formula	symmetry	theory	spin magnetic moment of Cr [μB]	observed
spinel mercury thiochromite	-	r2SCAN+rVV10	2.78	ordered moment 2.71 μB (for Cr, 4.2 K)
A15 Cr3Ga	Pm-3n	r2SCAN+D4	2.91	-